Task: estimate the DD-r²SCAN result for a S–Y defect pair (S_O–Y_Hf) in baddeleyite-type HfO2 (minimum-energy configuration at every charge state) (remark: not checked against measurements).
Answer: relaxation volume (charge +1, Fermi level at the valence band top) 17.7 Å³, relaxation volume (charge +1, Fermi level at the conduction band bottom) 18.9 Å³, slope of the formation energy with tensile biaxial strain in the (001) plane (charge +1, Fermi level at the valence band top) -304 meV/% and slope of the formation energy with tensile strain under uniaxial stress along [100] (charge +1, Fermi level at the valence band top) -180 meV/%

Q: What does PBEsol give for the band of the bend of CH bonded to two C and Ru (mixed with the bend of CH bonded to two C; the 2nd highest in wavenumber of 6 such; one mode per cell) at the reacting site after the step RuCp2 → Ru(C5H5)* + C5H5* on bare Al(111) surface (simulation cell of 1.1 nm²) (remark: not checked against measurements; the product may have lower forms)?
A: The infrared intensity (per cell, field normal to the surface) is 0.0 km/mol.